Mg8Pt4Pd2ZnCu (No. 10)
functional: PET-MAD-S 1.6 (machine-learned potential)
formation energy from the elements: -0.70 eV/atom

TiNi7 (P-6m2)
functional: r2SCAN+rVV10
remark: doubtful: it includes the strain energy of another functional's geometry
formation energy from the elements: -0.15 eV/atom

Lu2VNiO6 (No. 148)
functional: rMS-RPBEl
magnetic moment per atom: 0.30 Bohr magnetons per atom

NaGaTe2 (No. 66)
functional: r2SCAN
electron effective mass: 0.42 m_0

LiMgCu12Al2 (No. 44), +1.6% biaxial strain in the (010) plane
functional: r2SCAN
maximum first-shell bond length around lithium: 2.624 angstrom
out-of-plane strain ε⊥ for the (010) orientation: -0.858 %

NbCo3 (No. 225), on the lattice of NbCu3
functional: r2SCAN
mean NN distance: 2.574 angstrom
average Co-site bond length (8 nearest neighbors): 2.574 angstrom

ErZrCo2 (No. 225), +3% biaxial strain in the (110) plane
functional: HISS
average DOS within approximately ±0.2 eV of the Fermi level: 0.365 states/eV per atom
spin polarization P close to the Fermi level: 33.94 %
largest local spin magnetic moment μ_spin: 2.740 μB

Fe3Ni2 (P-3m1)
functional: PET-OMat-S (machine-learned potential)
cell volume per atom: 12.8 Å³/atom

NbVNi8 (No. 47)
functional: SevenNet-l3i5 (machine-learned potential)
lowest Γ-point phonon frequency excluding acoustic modes (imaginary reported as negative): 41.37 1/cm

Ti2PdS6 (No. 2)
functional: rev-vdW-DF2
formation energy from the elements: -1.01 eV/atom

Sn2Pb2SSe3 (P3m1), at 4.5 GPa
functional: PBEsol
remark: doubtful: the gap is so narrow that the bands may be inverted
directionally averaged hole effective mass (harmonic mean): 0.115 m_0

LaY4LuO9 (No. 8)
functional: SCAN
remark: doubtful: it includes the strain energy of another functional's geometry
formation energy from the elements: -3.87 eV/atom